Calculated properties

1. ZnS (zinc sulfide) (space group P63mc, #186), wurtzite structure, in tension along [0001], other stresses relaxed: r2SCAN E_strain at tensile strain ε = 1% 0.9 meV/atom, E_strain at tensile strain ε = 2.5% 5.3 meV/atom, E_strain at tensile strain ε = 5% 20.1 meV/atom, E_strain at tensile strain ε = 7.5% 43.5 meV/atom, E_strain at tensile strain ε = 10% 74.3 meV/atom, E_strain at tensile strain ε = 12.5% 110.7 meV/atom
2. Cu (copper) (space group Fm-3m, #225), ordered alloy with Sc substituting for 1 of 16 Cu atoms, neutral Cu15Sc cell of symmetry Im-3m, in tension along [110], other stresses relaxed: r2SCAN E_strain at tensile strain ε = 7.5% 15.6 meV/atom, E_strain at tensile strain ε = 10% 21.6 meV/atom
3. CdTe (cadmium telluride) (space group F-43m, #216), in hydrostatic tension: r2SCAN (remark: past the first instability in r2SCAN) elastic strain energy per atom at an average linear strain of 12% 380.3 meV/atom, elastic strain energy per atom at an average linear strain of 14% 485.3 meV/atom, elastic strain energy per atom at an average linear strain of 16% 594.8 meV/atom, elastic strain energy per atom at an average linear strain of 18% 706.9 meV/atom, elastic strain energy per atom at an average linear strain of 20% 820.2 meV/atom
4. HfSi2 (hafnium disilicide) (space group Cmcm, #63), C49 structure, axes c < a < b, in tension along [100], other stresses relaxed: r2SCAN E_strain at tensile strain ε = 1% 1.0 meV/atom, E_strain at tensile strain ε = 2.5% 6.3 meV/atom, E_strain at tensile strain ε = 5% 24.4 meV/atom, E_strain at tensile strain ε = 7.5% 52.8 meV/atom, E_strain at tensile strain ε = 10% 89.5 meV/atom
5. MoSi2 (molybdenum disilicide) (space group P6222, #180), C40 structure, in tension along [0001], other stresses relaxed: r2SCAN (remark: treated as a metal, though r2SCAN gives it a small gap; past the first instability in r2SCAN) E_strain at tensile strain ε = 15% 231.2 meV/atom, E_strain at tensile strain ε = 17.5% 294.4 meV/atom, E_strain at tensile strain ε = 20% 360.9 meV/atom, E_strain at tensile strain ε = 22.5% 429.8 meV/atom, E_strain at tensile strain ε = 25% 500.0 meV/atom, E_strain at tensile strain ε = 27.5% 570.8 meV/atom
6. ZrB2 (zirconium diboride) (space group P6/mmm, #191), AlB2-type structure, in tension along [0001], other stresses relaxed: r2SCAN E_strain at tensile strain ε = 30% 683.0 meV/atom, E_strain at tensile strain ε = 32.5% 765.6 meV/atom, E_strain at tensile strain ε = 35% 847.5 meV/atom, E_strain at tensile strain ε = 37.5% 928.0 meV/atom
7. RuAl (ruthenium aluminide) (space group Pm-3m, #221), in tension along [210], other stresses relaxed: r2SCAN (remark: past the first instability in r2SCAN) E_strain at tensile strain ε = 17.5% 250.4 meV/atom, E_strain at tensile strain ε = 19.1% 287.0 meV/atom, E_strain at tensile strain ε = 19.7% 301.0 meV/atom, E_strain at tensile strain ε = 20% 309.3 meV/atom, E_strain at tensile strain ε = 20.6% 323.7 meV/atom, E_strain at tensile strain ε = 21.2% 336.8 meV/atom
8. AuSn (space group P63/mmc, #194), NiAs-type structure, in shear on (0001) along [1-100], other stresses relaxed: r2SCAN elastic strain energy per atom at a shear strain of 1.4% 0.4 meV/atom, elastic strain energy per atom at a shear strain of 3.5% 2.4 meV/atom, elastic strain energy per atom at a shear strain of 7% 9.2 meV/atom, elastic strain energy per atom at a shear strain of 10.5% 19.7 meV/atom, elastic strain energy per atom at a shear strain of 12.2% 26.2 meV/atom, elastic strain energy per atom at a shear strain of 13% 29.3 meV/atom